Calculated properties

HSE06+D3(BJ) gives InNbS₃ in P2₁/m (on the lattice of AuNbS3) a N(E) within ~0.2 eV of EF of 0.217 states/eV per atom. PET-OMAD-S (machine-learned potential) predicts that TiAu₄ in I4/m (+1.5% uniaxial strain along [100]) has a cell volume per atom of 16.5 Å^3/atom. DFT (PBEsol) predicts that Pb₂STe in R3̄m (R3m order with 50% unlike pairs) has a cell volume per atom of 29.3 Å^3/atom. DFT (PBEsol) gives Cr₃NbHf₂N₆ in P3m1 (at 7.5 GPa) a calculated energy gap of 0.00 eV.